{"formula": "Nb8CuAg3", "sg": "I4mm, #107", "xc": "r2SCAN meta-GGA", "compression modulus [GPa]": 163}
{"formula": "HfCuSn", "sg": "P63mc", "case": "-2% uniaxial strain along [1-100]", "xc": "MACE-MPA-0 (machine-learned potential)", "strain-induced change in total energy [meV per atom]": 3.959, "axial stress under uniaxial loading (tensile positive) [GPa]": -3.450}
{"formula": "ordered Hf0.25Zr0.5Ti0.25O2", "sg": "P-42m, #111", "case": "under biaxial strain of -0.5% in the (100) plane", "xc": "DFT (PBEsol)", "remark": "without LO-TO splitting", "highest-frequency Γ mode without LO–TO splitting [cm-1]": 731}
{"formula": "GaAsS3Se", "sg": "P1, #1", "xc": "MGGAC", "hole conductivity effective mass (directional harmonic mean) [m_e]": 1.045}
{"formula": "CsYTeSe", "sg": "R3m", "case": "on the lattice of CsAcTeSe", "xc": "DFT (PBEsol)", "softest optical mode frequency at q = 0 (negative if unstable) [cm-1]": 37.79, "mean electronic dielectric constant ε∞": 5.849, "n_avg (long-wavelength limit, mean over directions)": 2.418, "optical anisotropy Δn (ne − no)": -0.330}
{"formula": "rutile VO2", "sg": "P4_2/mnm, #136", "case": "pressurized to 10 GPa", "xc": "DFT (PBEsol)", "remark": "without LO-TO splitting", "highest-frequency Γ mode without LO–TO splitting [cm-1]": 747, "experiment": "VO2 (low-temperature phase, P21/c) at ambient pressure: highest zone-centre phonon 710 cm⁻¹ (infrared-active, E perpendicular to a_m, infrared spectroscopy)"}
{"formula": "beta-ZnMoO4", "xc": "HSE06 hybrid DFT", "calculated minimum direct band gap [eV]": 3.771, "experiment": "band gap 3.22 eV (wolframite)"}
{"formula": "RhCu2Al", "sg": "F-43m, #216", "xc": "r2SCAN meta-GGA", "atomic volume [A^3/atom]": 12.6}
{"formula": "In2Al2N3As", "sg": "Cm, #8", "case": "fixed In2Al2N3P cell", "xc": "HSE06 hybrid DFT", "calculated energy band gap [eV]": 0.00}
{"formula": "W5Pt", "sg": "Cmmm, #65", "xc": "r2SCAN meta-GGA", "θD from elastic constants [K]": 292.4}
{"formula": "Mn5Si", "sg": "Cmmm, #65", "case": "pressurized to 4 GPa", "xc": "PBEsol+DMFT", "largest paramagnetic-state d-shell local moment at long times [μB]": 2.299, "largest instantaneous d-electron local moment [μB]": 2.776}
{"formula": "MgSc2Rh", "sg": "P4mm, #99", "case": "pressurized to 6 GPa", "xc": "r2SCAN meta-GGA", "remark": "doubtful: the average over energy may be far from the value at the Fermi level itself, and can even change the other way", "density of electronic states g(E) within roughly 0.2 eV on either side of the Fermi level [states/eV per atom]": 0.468}